At the scalar-relativistic MP2 level, an isolated neutral B–Mn atom pair (most stable electronic state found, E = 0 for the dissociated atoms) (remark: not checked against measurements; less sure, as one determinant describes the pair poorly; far from CCSD(T), as second order isn't enough) shows an interatomic potential at 1.5 Å of -1.271 eV.
According to transition-state theory on ωB97M(2)//PBE0-D3(BJ), the gas-phase reaction SnMe(NMe2)3 + NH3 → SnMe(NH2)(NMe2)2 + HNMe2 (remark: not checked against measurements; the barrier from the reactants' complex may be much higher) has a log10(k_obs/s⁻¹) under pseudo-first-order conditions, 100 Pa co-reactant, 200 °C of -3.7, a log10(k_obs/s⁻¹) under pseudo-first-order conditions, 100 Pa co-reactant, 300 °C of -2.7 and a log10(k_obs/s⁻¹) under pseudo-first-order conditions, 100 Pa co-reactant, 400 °C of -1.9.
At the LAK on r2SCAN geometries level, an In atom (neighbours O at 2.10, 2.17, 2.23 and 2.36 Å; H at 1.80 Å; nearest metal Ga at 3.17 Å; 1.8 Å from the defect) at an O vacancy holding one H (charge 0; as H on metal; the missing O was bonded to 1 In, 1 Ga and 1 Zn; nearest metals In at 1.9 Å, Zn at 2.1 Å, Ga at 2.3 Å, In at 3.3 Å and In at 3.4 Å) in a-InGaZnO (In:Ga:Zn = 2:3:1) (remark: a learned potential made the glass; it may ionize in a larger cell; this form is never the stable one in HSE06) shows a s-orbital spin population in the atom's PAW sphere of -0.015 electrons, a p-orbital spin population in the atom's PAW sphere of -0.002 electrons and a d-orbital spin population in the atom's PAW sphere of 0.011 electrons.
According to DFT (PBEsol), a TiN-electrode MIM stack, TiN(001)/a-Al2O3/TiN(001) (interface ID: 1) (remark: one small model of the interface; the same calculation in HSE06 failed its lab check on electron barriers) has a hole injection barrier from the electrode Fermi level into the oxide valence band of 3.58 eV.
At the r2SCAN+rVV10//rev-vdW-DF2 level, on Rh(211), the step BH2OC(CH3)(CHC(CH3)(O))(a) → acac(a) + BH2(a) (acac: acetylacetonate) (remark: not checked against measurements; the slab's lower magnetic state isn't used) shows an energy of reaction with all species adsorbed separately of 0.04 eV.
At the r2SCAN meta-GGA level, cubic Al2Pd (space group Fm-3m) (remark: not checked against measurements) shows a ballistic conductance per unit area across the (001) plane of 0.963 ×10¹⁵ S/m², a ballistic conductance per unit area across the (110) plane of 0.924 ×10¹⁵ S/m², a ballistic conductance per unit area across the (111) plane of 0.974 ×10¹⁵ S/m² and a direction-averaged specific Sharvin conductance of 0.954 ×10¹⁵ S/m².
At the r2SCAN-D4//ωB97X-D3(BJ) level, gaseous SiH2Me (name: dihydrido(methyl)silicon) (remark: not checked against measurements) shows a vertical ionization energy of 8.36 eV, an adiabatic IE of 7.51 eV, an electron affinity (vertical) of 0.44 eV and a VDE of the anion of 1.45 eV.
According to LDA on r2SCAN+rVV10 geometries, an (010)-oriented 180° domain boundary in polar orthorhombic Hf0.750Ti0.250O2, space group Pca2_1 (tetragonal order parameter not reversed, polar layers in phase, one randomly generated arrangement with 216 sites) (remark: not checked against measurements) has a domain wall formation energy (DWE) of 369 mJ/m² and a mean barrier for the wall to move one step, held flat (with oxygen staying in its cation tetrahedron) of 198 mJ/m².
At the B3LYP-D4/C-PCM level, the second activated complex in the rupture of the Si–N bond of Si(NH2)F2–NH2 (a cluster mimicking silicon nitride) by OH⁻ in aqueous medium (3 further explicit waters, etchant at 1 mol/L, associative path; at this point: H transfer) shows a d(Si–N) for the bond to the leaving group of 1.828 Å and a modulus of the imaginary frequency ω_i of 466 cm^-1.
At the r2SCAN meta-GGA level, Al solute atom in the Σ9 (221)/[1-10] symmetric tilt GB of face-centred cubic Ir (replacing the most tightly squeezed iridium atom, one solute atom for every 0.89 nm²) (remark: this method missed its lab check) shows an E_seg vs. substitutional solute in bulk Ir (E_seg < 0: segregation favored) of 0.05 eV.
According to rev-vdW-DF2, the band of the Ge-H stretch of GeH bonded to Ge and two Si (2 modes per cell) at the reacting site before the step H* + H* → H2(g) (at two bonded surface atoms (Ge-H and Ge-H)) on Si(110) covered with adsorbed H (lateral cell size 1.3 nm²) has an intensity-weighted average harmonic wavenumber of 1976 cm^-1.
According to HSE06-D3(BJ)//r2SCAN+rVV10, the reaction [C2H3O2]* + Ru(tmm)(CO)3 → [C2H3O2]Ru(tmm)(CO)2* + CO (Ru(tmm)(CO)3 = tricarbonyl(trimethylenemethane)ruthenium) at a full inhibitor layer of acetic acid (bound by AcOH + OH* → C2H3O2* + H2O; 4.1 per nm²) on amorphous MoO3 with 4.1 OH/nm² (model of the native oxide on Mo) (lateral cell area: 1.46 nm²) (remark: not checked against measurements; a structure isn't fully relaxed; one patch of a glass that a learned potential made; the reference layer relaxed to a lower form) has a reaction energy from the separated reactants to the adsorbed products of 0.76 eV and an overall reaction energy, separated reactants to separated products of 1.00 eV.